Simulation summary

Q: What does HSE give for Fe5Co3Pt8 (space group Pm)?
A: The DOS within ~0.4 eV of EF is 0.295 states/eV per atom, the spin polarization around the Fermi energy is -26.03 % and the highest spin moment of any atom is 3.572 Bohr magnetons.

Task: estimate the r2SCAN+D3(BJ)-ATM result for zirconium on the strontium site (Zr_Sr) (next to 10 Ag and 8 Zn) in Sr₂Ag₅Zn₅ (space group Pmmm) (1 of 4 replaced).
Answer: DOS within ~0.4 eV of EF 0.457 states/eV per atom

Task: estimate the MS-PBEl result for a two-dimensional crystal of AgBrCl.
Answer: DOS within ~0.4 eV of EF 0.780 states/eV per atom

Task: estimate the BEEF-vdW result for WIr₂Co (space group Amm2).
Answer: DOS within ~0.4 eV of EF 0.658 states/eV per atom, spin polarization around the Fermi energy 2.11 % and highest spin moment of any atom 0.706 Bohr magnetons

Task: estimate the LDA result for Ta₂Rh₅Ni (space group Pbam).
Answer: DOS within ~0.4 eV of EF 0.662 states/eV per atom

Task: estimate the GGA-PBEsol result for Ba₂SrTiAl₂O₉ (space group P3̄m1) (remark: doubtful: the average over energy may be far from the value at the Fermi level itself, and can even change the other way).
Answer: DOS within ~0.4 eV of EF 0.669 states/eV per atom

Q: What does r²SCAN give for InAlGaNAs₂ (space group P1)?
A: The DOS within ~0.4 eV of EF is 0.065 states/eV per atom.

Task: estimate the LDA result for Y8FeGa2 (space group C2/m).
Answer: DOS within ~0.4 eV of EF 1.029 states/eV per atom

Task: estimate the r²SCAN result for the neutral nitrogen interstitial (Nᵢ) in SrCa₃Zn₈ (space group Cm) (36 atoms per supercell).
Answer: DOS within ~0.4 eV of EF 0.458 states/eV per atom

Task: estimate the MS1 result for Ga₃Al₂P₂Sb₃ (space group R3m).
Answer: DOS within ~0.4 eV of EF 0.035 states/eV per atom

Task: estimate the vdW-DF3-opt1 result for a neutral arsenic vacancy defect (Vac_As) in Sc₈As₃Te₄S (space group R3̄m) (32 atoms per supercell).
Answer: DOS within ~0.4 eV of EF 0.567 states/eV per atom

Task: estimate the BEEF-vdW result for AuAsTe (space group P1̄).
Answer: DOS within ~0.4 eV of EF 0.362 states/eV per atom

Task: estimate the HLE17 result for Pt₂Cu₅Zn (space group Pbam).
Answer: DOS within ~0.4 eV of EF 0.200 states/eV per atom

Task: estimate the GGA-PBEsol result for LaY2Ga6 (space group P-31m).
Answer: DOS within ~0.4 eV of EF 0.479 states/eV per atom

Task: estimate the r²SCAN result for neutral antisite titanium on the tungsten sublattice (Ti_W) (next to 12 Ti and 2 W) in TiW (space group Pmmn) (32 atoms per supercell).
Answer: DOS within ~0.4 eV of EF 1.150 states/eV per atom

Q: What does r2SCAN+D3(BJ)-ATM+SOC give for Sc4InSnC2 (space group P-6m2)?
A: The DOS within ~0.4 eV of EF is 0.360 states/eV per atom.